- α-PbO2-type SnO₂ (space group Pbcn, #60), (110) surface, d_slab = 7.3 Å: BEEF-vdW (remark: doubtful: it includes the strain energy of another functional's geometry) surface energy 1.3 J/m²
- tetragonal intermetallic MgSc₅Ni₄ (space group P4/mmm, #123), (110) surface, d_slab = 8.9 Å: DFT (LDA) (remark: doubtful: it includes the strain energy of another functional's geometry) surface energy 1.4 J/m²
- tetragonal intermetallic Hf₂Al (space group I4/mcm, #140), (100) surface, d_slab = 16.9 Å: BLYP (remark: doubtful: it includes the strain energy of another functional's geometry) surface energy 1.7 J/m²
- tetragonal cobalt gallium germanide CoGaGe (space group P4/nmm, #129), (001) surface, d_slab = 10.9 Å: DFT (PBEsol) surface energy 1.5 J/m²
- GaSn2Sb (space group I-42d), (110) surface, 4.5 Å film: hybrid DFT (HSE06) (remark: doubtful: it includes the strain energy of another functional's geometry) surface energy 0.6 J/m²
- tetragonal intermetallic Ti₄CoCu₃ (space group I4mm, #107), (100) surface, d_slab = 4.3 Å: DFT (LDA) (remark: doubtful: it includes the strain energy of another functional's geometry) surface energy 2.0 J/m²
- NiSnBi (space group R-3m), (11-20) surface, 8.5 Å film: HSE12s (remark: doubtful: it includes the strain energy of another functional's geometry) surface energy 0.7 J/m²
- monoclinic CuSnSbSe₃ (space group P2₁/m, #11), (010) surface, d_slab = 10.0 Å: DFT (PBEsol) surface energy 0.4 J/m²
- orthorhombic intermetallic Co₆Ni₃Cu (space group Amm2, #38), (010) surface, d_slab = 12.3 Å: SevenNet-0 (machine-learned potential) surface energy 2.0 J/m²
- tetragonal intermetallic BaMn₂Bi₂ (space group I4/mmm, #139), (101) surface, d_slab = 12.9 Å: HSEsol (remark: not the ground state; doubtful: it includes the strain energy of another functional's geometry) surface energy 1.1 J/m²
- rhombohedral yttrium lutetium oxide YLuO₃ (space group R3̄, #148), (0001) surface, d_slab = 14.9 Å: hybrid DFT (HSE06) surface energy 1.5 J/m²
- monoclinic Sc₆Te₃SeS₂ (space group C2/m, #12), (010) surface, d_slab = 5.8 Å: r2SCAN+SOC (remark: doubtful: it includes the strain energy of another functional's geometry) surface energy 0.9 J/m²